First-principles data

BSE on r2SCAN predicts that BiOS (I4/mmm, no. 139) has a linear dichroism at the S 1s absorption edge of 0.84 Mb and a Bethe-Salpeter exciton binding energy Eb of the first S 1s absorption peak of 0.2 eV.

BSE on r2SCAN predicts that Cd5TeS4 (I-4, no. 82) has a linear dichroism at the S 1s absorption edge of 0.02 Mb and a Bethe-Salpeter exciton binding energy Eb of the first S 1s absorption peak of -1.5 eV.

BSE on r2SCAN gives Sb2OSeS (C2/m, no. 12) a linear dichroism at the S 1s absorption edge of 0.30 Mb and a Bethe-Salpeter exciton binding energy Eb of the first S 1s absorption peak of -0.9 eV.

BSE on r2SCAN predicts that LiAuS (lithium gold sulfide) (Fddd, no. 70) has a linear dichroism at the S 1s absorption edge of 0.12 Mb and a Bethe-Salpeter exciton binding energy Eb of the first S 1s absorption peak of -0.3 eV.

BSE on r2SCAN predicts that defect chalcopyrite Ga2ZnS4 (I-4, no. 82) has a linear dichroism at the S 1s absorption edge of 0.02 Mb and a Bethe-Salpeter exciton binding energy Eb of the first S 1s absorption peak of 0.5 eV.

BSE on r2SCAN predicts that Sb2AsS2 (C2/m, no. 12) has a linear dichroism at the S 1s absorption edge of 0.20 Mb and a Bethe-Salpeter exciton binding energy Eb of the first S 1s absorption peak of -1.1 eV.

BSE on r2SCAN predicts that NaTlS3 (sodium thallium sulfide) (Cm, no. 8) has a linear dichroism at the S 1s absorption edge of 0.61 Mb and a Bethe-Salpeter exciton binding energy Eb of the first S 1s absorption peak of 1.4 eV.

BSE on r2SCAN predicts that orthorhombic InS has a linear dichroism at the S 1s absorption edge of 0.17 Mb and a Bethe-Salpeter exciton binding energy Eb of the first S 1s absorption peak of -0.6 eV.

BSE on r2SCAN gives GaZnPS (R3m, no. 160) a linear dichroism at the S 1s absorption edge of 0.24 Mb and a Bethe-Salpeter exciton binding energy Eb of the first S 1s absorption peak of -0.8 eV.

BSE on r2SCAN gives CdAg2SiTeS3 (Cm, no. 8) a linear dichroism at the S 1s absorption edge of 0.30 Mb and a Bethe-Salpeter exciton binding energy Eb of the first S 1s absorption peak of -0.8 eV.

BSE on r2SCAN gives CsTmS2 (cesium thulium sulfide) (R-3m, no. 166) a linear dichroism at the S 1s absorption edge of 0.06 Mb and a Bethe-Salpeter exciton binding energy Eb of the first S 1s absorption peak of -4.5 eV.

BSE on r2SCAN gives MgZnSeS (P3m1) a linear dichroism at the S 1s absorption edge of 0.15 Mb and a Bethe-Salpeter exciton binding energy Eb of the first S 1s absorption peak of -2.6 eV.

BSE on r2SCAN gives Cd2SeS (I-42d, no. 122) a linear dichroism at the S 1s absorption edge of 0.02 Mb and a Bethe-Salpeter exciton binding energy Eb of the first S 1s absorption peak of -2.1 eV.